Calculated properties

Task: estimate the r2SCAN molecular dynamics result for the recoil ejection of HfF from the surface of hydroxylated monoclinic HfO2(001), with 7.6 bridging OH per nm², then modified (OH replaced by F: 5.7 per nm²) (kick along the outward normal to the group HfF as a whole with ligands that it shared with its neighbours, which has 4 Hf-O, 1 Hf-F and 1 F-Hf bonds to the surface and whose Hf lies 1.16 Å below the highest atom, 1.06 nm² cell at 0 K, one trajectory after a recoil of 16.4 eV, the departing fragment being the kicked atoms with any ligands that hung on them, less any that have broken away) (remark: may be off, as the trajectory didn't conserve energy well).
Answer: restoring force acting on the outgoing fragment, t = 161.8 fs 1.29 eV/Å and restoring force acting on the outgoing fragment, t = 223.3 fs 2.02 eV/Å

Q: What does r2SCAN molecular dynamics give for the recoil ejection of AlBr2 from the surface of aluminum (111) (clean starting surface, added bromine coverage 4.8 nm⁻²) (kick along the outward normal to the group AlBr2 as a whole, which has 1 Al-Al and 1 Al-Br bonds to the surface and whose Al lies 0.98 Å below the highest atom, 0.83 nm² cell at 0 K, one trajectory after a recoil of 4.764 eV, the departing fragment being the kicked atoms with any ligands that hung on them, less any that have broken away)?
A: The restoring force acting on the outgoing fragment, t = 268.88 fs is 1.58 eV/Å and the restoring force acting on the outgoing fragment, t = 413.02 fs is 1.46 eV/Å.